Simulation summary

attack of water on Si(OH)3-OSn(OH)3 (a cluster representing tin silicate) that breaks the Si–O bond in aqueous solution, extra explicit H2O: 3, medium: pure water, mechanism: associative
functional: LC-ωPBE-D3(BJ)/SMD//B3LYP-D4
remark: this method missed its lab check; includes the metal's uptake of water; the metal may hold too few waters; forms with a further bridge, which can be much lower, were left out
G_rel of the reactant complex (RC) at 25 °C, with the infinitely separated reactants set to zero: -36.7 kJ mol⁻¹
relative Gibbs energy of TS1 (Si-O bond forming and H transfer, 25 °C, separated reactants taken as zero): 26.0 kJ mol⁻¹
G_rel of the intermediate (adduct, 25 °C, separated reactants as reference): 4.3 kJ mol⁻¹
ΔG_TS2 relative to the free reactants (Si-O breaking, T = 25 °C): 16.2 kJ mol⁻¹
Gibbs free energy change from the separated reactants to the product complex at 25 °C: -23.6 kJ mol⁻¹

cleavage of the Hf-O bond in Hf(OH)3-OSi(OH)3 (a model cluster for Hf silicate) by aqueous H3PO4, 3 added explicit waters, c(etchant) = 1 mol/L, via initial addition of the new group to the metal
functional: LC-ωPBE-D3(BJ)/SMD//B3LYP-D4
remark: this method missed its lab check; includes the metal's uptake of water; the metal may hold too few waters; forms with a further bridge, which can be much lower, were left out
G_rel of the reactant complex (RC) at 25 °C, with the infinitely separated reactants set to zero: -67.1 kJ mol⁻¹
G_rel of the 1st TS (forming Hf–O bond, 25 °C, zero at separated reactants): -26.1 kJ mol⁻¹
ΔG for forming the first intermediate, with the bond unbroken and a new non-water ligand on the metal, from the separate reactants at 25 °C: -88.3 kJ mol⁻¹
G(INT2) − G(separated reactants) at 25 °C (bond intact, new non-aqua ligand on the metal): -62.8 kJ mol⁻¹
Gibbs free energy of TS3 (Hf-O bond cleavage) relative to the separated reactants at 25 °C: -32.9 kJ mol⁻¹
Gibbs free energy change from the separated reactants to the product complex at 25 °C: -57.7 kJ mol⁻¹

aqueous oxidation of the Si-B bond of SiH2(OH)-BH3⁻ (a cluster model of boron-doped silicon) by H2O2, 3 additional explicit water molecules, 1 M etchant, single-step oxidation
functional: PBE0-D3(BJ)/SMD//B3LYP-D4
remark: this method missed its lab check
G_rel of the reactant complex (RC) at 25 °C, with the infinitely separated reactants set to zero: 17.9 kJ mol⁻¹
Gibbs energy of the transition state relative to the separated reactants (Si-O forms, B-O forms, Si-B breaks, O-O breaks and H transfer, 25 °C): 119.5 kJ/mol
Gibbs free energy change from the separated reactants to the product complex at 25 °C: -450.6 kJ mol⁻¹

aqueous cleavage of the Si-O bond of Si(OH)F2-OH by OH⁻, extra explicit waters: 3, etchant: 1 M, mechanism: associative
functional: ωB97M-V/C-PCM//B3LYP-D4
remark: this method missed its lab check
G_rel of the reactant complex (RC) at 25 °C, with the infinitely separated reactants set to zero: -41.9 kJ mol⁻¹
relative Gibbs energy of TS1 (Si-O bond forming and H transfer, 25 °C, separated reactants taken as zero): 10.0 kJ mol⁻¹
G_rel of the intermediate (adduct, 25 °C, separated reactants as reference): -58.8 kJ mol⁻¹
Gibbs free energy of TS2 (Si–O bond cleavage with 2 H transfers) relative to the separated reactants at 25 °C: 8.2 kJ mol⁻¹
Gibbs free energy change from the separated reactants to the product complex at 25 °C: -58.8 kJ mol⁻¹

the aqueous cleavage of the Si-Cl bond of Si(SiH3)3-Cl (a cluster model of silicon after a halogen's etch) by water (helped by HF), 3 further explicit waters, etchant at 1 mol/L, associative path
functional: r2SCAN-D4/SMD//B3LYP-D4
remark: this method missed its lab check
G_rel of the reactant complex (RC) at 25 °C, with the infinitely separated reactants set to zero: 30.7 kJ mol⁻¹
G_rel of the intermediate (adduct, 25 °C, separated reactants as reference): 32.6 kJ mol⁻¹
relative Gibbs energy of TS2 (Si-Cl cleavage and H transfer, 25 °C, separated reactants = 0): 32.9 kJ mol⁻¹
Gibbs free energy change from the separated reactants to the product complex at 25 °C: 10.9 kJ mol⁻¹

the aqueous cleavage of the Si-O bond of Si(OSiH3)3-OH (a cluster model of SiO2) by water, 3 further explicit waters, in pure water, associative path
functional: ωB97M-V/C-PCM//B3LYP-D4
remark: this method missed its lab check
G_rel of the reactant complex (RC) at 25 °C, with the infinitely separated reactants set to zero: 18.9 kJ mol⁻¹
free energy of intermediate 1 (adduct) at 25 °C with respect to the separated reactants: 55.9 kJ mol⁻¹
relative Gibbs energy of the adduct INT2 (25 °C, separated reactants as zero): 87.0 kJ mol⁻¹
ΔG(INT3, adduct) vs. separated reactants at 25 °C: 57.4 kJ mol⁻¹
Gibbs free energy change from the separated reactants to the product complex at 25 °C: 21.7 kJ mol⁻¹

the aqueous cleavage of the Ge-Ge bond of Ge(GeH3)3-GeH3 (a cluster model of germanium) by HF, 3 further explicit waters, etchant at 1 mol/L, direct path with no adduct
functional: ωB97M-V/SMD//B3LYP-D4
remark: this method missed its lab check
G_rel of the reactant complex (RC) at 25 °C, with the infinitely separated reactants set to zero: 27.2 kJ mol⁻¹
Gibbs energy of activation Δ‡G at 25 °C referenced to the separated reactants (Ge–F bond making, Ge–Ge bond breaking, 4 hydrogen transfers): 175.0 kJ mol⁻¹
Gibbs free energy change from the separated reactants to the product complex at 25 °C: 41.1 kJ mol⁻¹

ethylenediamine-assisted hydrolysis of the Si–O bond in the low-k organosilicate cluster model Si(CH3)(OH)2–OSiH3 in aqueous solution, extra explicit waters: 3, etchant: 1 M, mechanism: associative
functional: PBE0-D3(BJ)/SMD//B3LYP-D4
remark: this method missed its lab check
G_rel of the reactant complex (RC) at 25 °C, with the infinitely separated reactants set to zero: -5.2 kJ mol⁻¹
relative Gibbs free energy of TS1 (Si-O bond forming and 2 H transfers, 25 °C, separated reactants set to zero): 52.4 kJ mol⁻¹
G_rel of the intermediate (adduct, 25 °C, separated reactants as reference): 45.4 kJ mol⁻¹
ΔG_TS2 relative to the free reactants (Si-O breaking, T = 25 °C): 60.6 kJ mol⁻¹
Gibbs free energy change from the separated reactants to the product complex at 25 °C: 1.0 kJ mol⁻¹

H3PO4-induced Ga–O cleavage of Ga(OH)2(H2O)–OSn(OH)3 in the aqueous phase (cluster representing an oxide of In, Ga, Zn or Sn, such as IGZO or ITO), 3 added explicit waters, c(etchant) = 1 mol/L, via initial addition of the new group to the metal
functional: PBE0-D3(BJ)/SMD//B3LYP-D4
remark: this method missed its lab check; includes the metal's uptake of water; the metal may hold too few waters; forms with a further bridge, which can be much lower, were left out
G_rel of the reactant complex (RC) at 25 °C, with the infinitely separated reactants set to zero: -70.1 kJ mol⁻¹
relative Gibbs energy of TS1 (Ga-O bond forming and H transfer, 25 °C, separated reactants taken as zero): -59.3 kJ mol⁻¹
relative free energy of the pre-cleavage intermediate carrying a new non-aqua ligand on the metal (25 °C, sum of isolated reactants set to zero): -81.2 kJ mol⁻¹
Gibbs free energy change from the separated reactants to the product complex at 25 °C: -66.6 kJ mol⁻¹

H3PO4-mediated Ge–Si bond hydrolysis in Ge(SiH3)(OH)2–SiH3 (SiGe cluster model) in water, direct reaction in 1 M etchant without forming an adduct, 3 extra explicit solvent waters
functional: PBE0-D3(BJ)/SMD//B3LYP-D4
remark: this method missed its lab check
G_rel of the reactant complex (RC) at 25 °C, with the infinitely separated reactants set to zero: 1.3 kJ mol⁻¹
ΔG‡(TS1) from separated reactants for Ge–O formation, Ge–Si cleavage and H transfer at 25 °C: 165.0 kJ mol⁻¹
Gibbs free energy of the intermediate (bond cleaved, new group on the central atom) relative to the separated reactants at 25 °C: 152.4 kJ mol⁻¹
Gibbs free energy change from the isolated reactants to the second transition state (hydrogen transfer) at 25 °C: 167.4 kJ mol⁻¹
Gibbs free energy change from the separated reactants to the product complex at 25 °C: 6.4 kJ mol⁻¹

Ge–O bond cleavage in Ge(OH)3-OSi(OH)3 (a cluster model of SiGe oxide) by HCl in aqueous solution, 3 additional explicit water molecules, 1 M preassociated etchant, associative pathway
functional: PBE0-D3(BJ)/SMD//B3LYP-D4
remark: this method missed its lab check
G_rel of the reactant complex (RC) at 25 °C, with the infinitely separated reactants set to zero: -2.3 kJ mol⁻¹
G_rel of the 1st TS (forming Ge–Cl bond, 25 °C, zero at separated reactants): 13.3 kJ mol⁻¹
free energy of intermediate 1 (adduct) at 25 °C with respect to the separated reactants: 10.2 kJ mol⁻¹
Gibbs free energy change from the isolated reactants to the second transition state (hydrogen transfer) at 25 °C: 18.0 kJ mol⁻¹
relative Gibbs energy of the adduct INT2 (25 °C, separated reactants as zero): 19.3 kJ mol⁻¹
Gibbs free energy of TS3 (Ge-O bond cleavage) relative to the separated reactants at 25 °C: 27.7 kJ mol⁻¹

oxidation of the Ge–H bond in the Ge cluster model GeH(GeH3)2-H by H2O2 in aqueous solution, 4 additional explicit water molecules, 1 M etchant, single-step oxidation
functional: r2SCAN-D4/SMD//B3LYP-D4
remark: this method missed its lab check
G_rel of the reactant complex (RC) at 25 °C, with the infinitely separated reactants set to zero: 27.0 kJ mol⁻¹
ΔG‡ vs separated reactants (Ge–O and H–O formation, Ge–H and O–O cleavage, transfer of 3 H, 25 °C): 88.4 kJ mol⁻¹
Gibbs free energy change from the separated reactants to the product complex at 25 °C: -335.1 kJ mol⁻¹

the aqueous oxidation of the Si-Si bond of SiH(OSiH3)2-SiH3 (a cluster model of silicon's native oxide) by HO2⁻, 3 further explicit waters, etchant at 1 mol/L, multistep oxidation
functional: PBE0-D3(BJ)/SMD//B3LYP-D4
remark: this method missed its lab check
G_rel of the reactant complex (RC) at 25 °C, with the infinitely separated reactants set to zero: 28.0 kJ mol⁻¹
G_rel of the intermediate (adduct, 25 °C, separated reactants as reference): -5.1 kJ mol⁻¹
TS2 free energy at 25 °C referenced to infinitely separated reactants (Si-O bond making, Si-Si and O-O bond breaking): 20.2 kJ mol⁻¹
Gibbs free energy change from the separated reactants to the product complex at 25 °C: -533.4 kJ mol⁻¹

Si–F bond rupture in liquid water by H2O attack on SiH(SiH3)2–F (a model cluster for halogen-etched Si), extra explicit H2O: 3, medium: pure water, mechanism: associative
functional: DLPNO-CCSD(T)/CBS//B3LYP-D4 plus ωB97M-V/SMD solvation
remark: this method missed its lab check
G_rel of the reactant complex (RC) at 25 °C, with the infinitely separated reactants set to zero: 23.8 kJ mol⁻¹
G_rel of the intermediate (adduct, 25 °C, separated reactants as reference): 86.2 kJ mol⁻¹
Gibbs free energy change from the separated reactants to the product complex at 25 °C: 34.4 kJ mol⁻¹

aqueous-phase silicon–oxygen bond scission by OH⁻ in silicon oxynitride modeled as the Si(OSiH3)2(NH2)-OSiH3 cluster, extra explicit waters: 3, etchant: 1 M, mechanism: associative
functional: ωB97M-V/SMD//B3LYP-D4
remark: this method missed its lab check
G_rel of the reactant complex (RC) at 25 °C, with the infinitely separated reactants set to zero: 37.6 kJ mol⁻¹
G_rel of the 1st TS (forming Si–O bond, 25 °C, zero at separated reactants): 44.8 kJ mol⁻¹
G_rel of the intermediate (adduct, 25 °C, separated reactants as reference): -2.3 kJ mol⁻¹
ΔG_TS2 relative to the free reactants (Si-O breaking, T = 25 °C): 27.4 kJ mol⁻¹
Gibbs free energy change from the separated reactants to the product complex at 25 °C: -25.0 kJ mol⁻¹

the aqueous cleavage of the Si-F bond of Si(OH)2F-F by water, 3 further explicit waters, in pure water, associative path
functional: PBE0-D3(BJ)/SMD//B3LYP-D4
remark: this method missed its lab check
G_rel of the reactant complex (RC) at 25 °C, with the infinitely separated reactants set to zero: 0.3 kJ mol⁻¹
G_rel of the 1st TS (forming Si–O bond, 25 °C, zero at separated reactants): 28.4 kJ mol⁻¹
free energy of intermediate 1 (adduct) at 25 °C with respect to the separated reactants: 15.7 kJ mol⁻¹
Gibbs free energy change from the isolated reactants to the second transition state (hydrogen transfer) at 25 °C: 24.5 kJ mol⁻¹
relative Gibbs energy of the adduct INT2 (25 °C, separated reactants as zero): 24.5 kJ mol⁻¹
ΔG(separated reactants → TS3, 25 °C) for Si–F cleavage coupled with 2 H transfers: 43.9 kJ mol⁻¹

Si-N bond-breaking reaction in wet etching of silicon nitride by aqueous HF plus H3O⁺ (cluster model Si(NHSiH3)2F-NHSiH3), 3 additional explicit water molecules, 1 M preassociated etchant, associative pathway
functional: LC-ωPBE-D3(BJ)/SMD//B3LYP-D4
remark: this method missed its lab check
G_rel of the reactant complex (RC) at 25 °C, with the infinitely separated reactants set to zero: 21.1 kJ mol⁻¹
G_rel of the 1st TS (forming Si–F bond, 25 °C, zero at separated reactants): 34.7 kJ mol⁻¹
free energy of intermediate 1 (adduct) at 25 °C with respect to the separated reactants: -8.3 kJ mol⁻¹
relative Gibbs energy of the adduct INT2 (25 °C, separated reactants as zero): -8.8 kJ mol⁻¹
Gibbs free energy change from the isolated reactants to the second transition state (hydrogen transfer) at 25 °C: -8.1 kJ mol⁻¹
ΔG(INT3, adduct) vs. separated reactants at 25 °C: -22.0 kJ mol⁻¹

the aqueous cleavage of the Ga-O bond of Ga(OH)2(H2O)-OZn(OH)(H2O)2 (a cluster model of an oxide of In, Ga, Zn or Sn, such as IGZO or ITO) by water, 3 further explicit waters, in pure water, hydrolysis
functional: ωB97M-V/C-PCM//B3LYP-D4
remark: this method missed its lab check; includes the metal's uptake of water; the metal may hold too few waters; forms with a further bridge, which can be much lower, were left out
G_rel of the reactant complex (RC) at 25 °C, with the infinitely separated reactants set to zero: -11.7 kJ mol⁻¹
Gibbs free energy of activation for Ga–O bond cleavage at 25 °C relative to the separated reactants: 42.0 kJ mol⁻¹
Gibbs free energy change from the separated reactants to the product complex at 25 °C: -2.2 kJ mol⁻¹

the aqueous cleavage of the Si-O bond of Si(OSiH3)2(SiH3)-OSiH3 (a cluster model of silicon's native oxide) by water (helped by H3PO4), 3 further explicit waters, etchant at 1 mol/L, direct path with no adduct
functional: ωB97M-V/C-PCM//B3LYP-D4
remark: this method missed its lab check
G_rel of the reactant complex (RC) at 25 °C, with the infinitely separated reactants set to zero: 38.8 kJ mol⁻¹
G(TS) − G(separated reactants) at 25 °C for forming Si-O, breaking Si-O and transferring 3 H: 103.9 kJ mol⁻¹
Gibbs free energy change from the separated reactants to the product complex at 25 °C: 41.5 kJ mol⁻¹

aqueous germanium–hydrogen bond oxidation in the GeH(SiH3)(OH)–H cluster model of SiGe with H2O2 as the oxidant, 3 additional explicit water molecules, 1 M etchant, single-step oxidation
functional: ωB97M-V/SMD//B3LYP-D4
remark: this method missed its lab check
G_rel of the reactant complex (RC) at 25 °C, with the infinitely separated reactants set to zero: 23.9 kJ mol⁻¹
Gibbs free energy change from the separated reactants to the product complex at 25 °C: -361.5 kJ mol⁻¹

aqueous-phase Si–H bond scission by HF in the native silicon oxide model cluster Si(OSiH3)2(SiH3)-H, extra explicit waters: 3, etchant: 1 M, mechanism: associative
functional: r2SCAN-D4/SMD//B3LYP-D4
remark: this method missed its lab check
G_rel of the reactant complex (RC) at 25 °C, with the infinitely separated reactants set to zero: 31.4 kJ mol⁻¹
relative Gibbs free energy of TS1 (Si-F bond forming and 2 H transfers, 25 °C, separated reactants set to zero): 43.1 kJ mol⁻¹
G_rel of the intermediate (adduct, 25 °C, separated reactants as reference): 42.3 kJ mol⁻¹
Gibbs free energy of TS2 (Si–H bond cleavage with H transfer) relative to the separated reactants at 25 °C: 55.4 kJ mol⁻¹
Gibbs free energy change from the separated reactants to the product complex at 25 °C: -70.5 kJ mol⁻¹

aqueous cleavage of the Si-N bond of Si(SiH3)(NH2)2-NHSiH3 (a cluster model of silicon-rich nitride) by HF2⁻, extra explicit waters: 3, etchant: 1 M, mechanism: associative
functional: r2SCAN-D4/SMD//B3LYP-D4
remark: this method missed its lab check
G_rel of the reactant complex (RC) at 25 °C, with the infinitely separated reactants set to zero: 19.0 kJ mol⁻¹
G_rel of the 1st TS (forming Si–F bond, 25 °C, zero at separated reactants): 25.9 kJ mol⁻¹
free energy of intermediate 1 (adduct) at 25 °C with respect to the separated reactants: -39.2 kJ mol⁻¹
G_rel(TS2) at 25 °C (Si–F bond making, isolated reactants = 0): 21.2 kJ mol⁻¹
relative Gibbs energy of the adduct INT2 (25 °C, separated reactants as zero): -8.9 kJ mol⁻¹
ΔG(TS3, H transfer) vs. separated reactants at 25 °C: 8.9 kJ mol⁻¹

OH⁻ attack on a Sn(OH)3-OSn(OH)3 cluster representing SnO2 with Sn–O bond rupture in aqueous medium, 3 extra explicit H2O, [etchant] = 1 M, hydrolysis pathway
functional: LC-ωPBE-D3(BJ)/SMD//B3LYP-D4
remark: this method missed its lab check; includes the metal's uptake of water; the metal may hold too few waters; forms with a further bridge, which can be much lower, were left out
G_rel of the reactant complex (RC) at 25 °C, with the infinitely separated reactants set to zero: -122.6 kJ mol⁻¹
Gibbs free energy of activation for Sn–O bond cleavage at 25 °C relative to the separated reactants: -79.1 kJ mol⁻¹
Gibbs free energy change from the separated reactants to the product complex at 25 °C: -87.4 kJ mol⁻¹

the aqueous cleavage of the P-O bond of [PH(O)2-OCH2CH3]⁻ by acid hydrolysis with H3O⁺, 3 further explicit waters, etchant at 1 mol/L, direct path with no adduct
functional: LC-ωPBE-D3(BJ)/SMD//B3LYP-D4
remark: this method missed its lab check
G_rel of the reactant complex (RC) at 25 °C, with the infinitely separated reactants set to zero: 1.5 kJ mol⁻¹
G(TS) − G(separated reactants) at 25 °C for forming P-O, breaking P-O and transferring 2 H: 113.6 kJ mol⁻¹
Gibbs free energy change from the separated reactants to the product complex at 25 °C: -11.9 kJ mol⁻¹

aqueous cleavage of the Ti-N bond of Ti(OH)3-NHTi(OH)3 (a cluster model of the oxidised surface of a nitride of Ti) by oxalic acid, 3 added explicit waters, c(etchant) = 1 mol/L, via initial addition of the new group to the metal
functional: ωB97M-V/SMD//B3LYP-D4
remark: this method missed its lab check; includes the metal's uptake of water; the metal may hold too few waters; forms with a further bridge, which can be much lower, were left out
G_rel of the reactant complex (RC) at 25 °C, with the infinitely separated reactants set to zero: 1.4 kJ mol⁻¹
relative Gibbs energy of TS1 (Ti-O bond forming and H transfer, 25 °C, separated reactants taken as zero): 3.6 kJ mol⁻¹
ΔG for forming the first intermediate, with the bond unbroken and a new non-water ligand on the metal, from the separate reactants at 25 °C: -24.5 kJ mol⁻¹
G_rel(TS2) at 25 °C (Ti–O bond making, isolated reactants = 0): -11.8 kJ mol⁻¹
G(INT2) − G(separated reactants) at 25 °C (bond intact, new non-aqua ligand on the metal): -92.3 kJ mol⁻¹
Gibbs free energy change from the separated reactants to the product complex at 25 °C: -131.4 kJ mol⁻¹

aqueous cleavage of the Si-O bond of Si(OH)2-O in the ring Si(OH)2O(Si(OH)2O)3 (a cluster model of SiO2) by acid hydrolysis with H3O⁺, extra explicit waters: 3, etchant: 1 M, mechanism: associative
functional: PBE0-D3(BJ)/SMD//B3LYP-D4
remark: this method missed its lab check; probably too high, as the hydronium must stay beside the bond
G_rel of the reactant complex (RC) at 25 °C, with the infinitely separated reactants set to zero: 7.0 kJ mol⁻¹
free energy of intermediate 1 (adduct) at 25 °C with respect to the separated reactants: 68.1 kJ mol⁻¹
relative Gibbs energy of the adduct INT2 (25 °C, separated reactants as zero): 80.2 kJ mol⁻¹
free energy of the third transition state (Si-O bond breaking with hydrogen transfer) with respect to the isolated reactants at 25 °C: 84.1 kJ mol⁻¹
Gibbs free energy change from the separated reactants to the product complex at 25 °C: 30.0 kJ mol⁻¹

the aqueous cleavage of the Ge-Si bond of GeH3-SiH3 (a cluster model of SiGe) by F⁻, 3 further explicit waters, etchant at 1 mol/L, direct path with no adduct
functional: PBE0-D3(BJ)/SMD//B3LYP-D4
remark: this method missed its lab check
G_rel of the reactant complex (RC) at 25 °C, with the infinitely separated reactants set to zero: 33.6 kJ mol⁻¹
Gibbs energy of the first intermediate relative to the separated reactants (with the bond broken and a new group on the center, 25 °C): 163.5 kJ/mol
Gibbs free energy of the second intermediate (bond cleaved, new group on the central atom) relative to the separated reactants at 25 °C: 157.6 kJ mol⁻¹
ΔG(TS3, H transfer) vs. separated reactants at 25 °C: 163.2 kJ mol⁻¹
Gibbs free energy change from the separated reactants to the product complex at 25 °C: 57.7 kJ mol⁻¹

aqueous cleavage of the Si-O bond of Si(OH)2-O in the ring Si(OH)2O(Si(OH)2O) (a cluster model of strained SiO2) by HF with H3O⁺, 3 additional explicit water molecules, 1 M preassociated etchant, associative pathway
functional: ωB97M-V/C-PCM//B3LYP-D4
remark: this method missed its lab check
G_rel of the reactant complex (RC) at 25 °C, with the infinitely separated reactants set to zero: 30.3 kJ mol⁻¹
relative Gibbs free energy of TS1 (Si-F bond forming and 2 H transfers, 25 °C, separated reactants set to zero): 31.1 kJ mol⁻¹
free energy of intermediate 1 (adduct) at 25 °C with respect to the separated reactants: -11.8 kJ mol⁻¹
relative Gibbs energy of the adduct INT2 (25 °C, separated reactants as zero): -8.8 kJ mol⁻¹
Gibbs free energy change from the separated reactants to the product complex at 25 °C: -90.3 kJ mol⁻¹

aqueous cleavage of the Si-O bond of Si(OH)2-O in the ring Si(OH)2O(Si(OH)2O)2 (a cluster model of strained SiO2) by acid hydrolysis with H3O⁺, extra explicit waters: 3, etchant: 1 M, mechanism: associative
functional: PBE0-D3(BJ)/SMD//B3LYP-D4
remark: this method missed its lab check; probably too high, as the hydronium must stay beside the bond
G_rel of the reactant complex (RC) at 25 °C, with the infinitely separated reactants set to zero: 14.8 kJ mol⁻¹
G_rel of the 1st TS (forming Si–O bond, 25 °C, zero at separated reactants): 72.7 kJ mol⁻¹
free energy of intermediate 1 (adduct) at 25 °C with respect to the separated reactants: 62.2 kJ mol⁻¹
Gibbs free energy change from the isolated reactants to the second transition state (hydrogen transfer) at 25 °C: 84.2 kJ mol⁻¹
relative Gibbs energy of the adduct INT2 (25 °C, separated reactants as zero): 87.1 kJ mol⁻¹
free energy of the third transition state (Si-O bond breaking with hydrogen transfer) with respect to the isolated reactants at 25 °C: 91.4 kJ mol⁻¹

the aqueous cleavage of the Y-O bond of Y(OH)2(H2O)-OY(OH)2(H2O) (a cluster model of Y2O3) by acid hydrolysis with H3O⁺, 3 further explicit waters, etchant at 1 mol/L, hydrolysis
functional: r2SCAN-D4/SMD//B3LYP-D4
remark: this method missed its lab check; includes the metal's uptake of water; the metal may hold too few waters; forms with a further bridge, which can be much lower, were left out
G_rel of the reactant complex (RC) at 25 °C, with the infinitely separated reactants set to zero: -120.0 kJ mol⁻¹
Gibbs free energy of activation for Y–O bond cleavage at 25 °C relative to the separated reactants: -72.9 kJ mol⁻¹
Gibbs free energy change from the separated reactants to the product complex at 25 °C: -86.6 kJ mol⁻¹

aqueous cleavage of the B-O bond of [B(OH)2(OOH)-OH]⁻ by H2O2 (keeping its O-O bond), dissociative reaction path, 1 M etchant, 3 added explicit waters
functional: PBE0-D3(BJ)/SMD//B3LYP-D4
remark: this method missed its lab check
G_rel of the reactant complex (RC) at 25 °C, with the infinitely separated reactants set to zero: 4.8 kJ mol⁻¹
Gibbs energy of the first transition state relative to the separated reactants (B-O breaks and H transfer, 25 °C): 58.9 kJ/mol
relative Gibbs free energy of the intermediate at 25 °C (bond broken and not replaced, separated reactants = 0): 21.0 kJ mol⁻¹
G_rel(TS2) at 25 °C (B–O bond making, isolated reactants = 0): 49.2 kJ mol⁻¹
Gibbs free energy change from the separated reactants to the product complex at 25 °C: 3.3 kJ mol⁻¹

wet-chemical step in which aqueous HF2⁻ breaks the Si-Cl bond on post-halogen-etch silicon (modeled as the cluster SiH(SiH3)2-Cl), extra explicit waters: 3, etchant: 1 M, mechanism: associative
functional: r2SCAN-D4/SMD//B3LYP-D4
remark: this method missed its lab check
G_rel of the reactant complex (RC) at 25 °C, with the infinitely separated reactants set to zero: 21.9 kJ mol⁻¹
G_rel of the intermediate (adduct, 25 °C, separated reactants as reference): -3.8 kJ mol⁻¹
Gibbs free energy change from the separated reactants to the product complex at 25 °C: -22.8 kJ mol⁻¹